{"compound": "a-InGaZnO4 (cooling rate 3 K/ps)", "system": "O atom (bonded to 2 Ga and 2 Zn at 1.93 to 2.16 Å), defect-free, melt-quenched sample 2", "method": "LAK on r2SCAN geometries", "remark": "such values missed their lab check; a learned potential made the glass", "¹⁷O C_Q [MHz]": 3.19}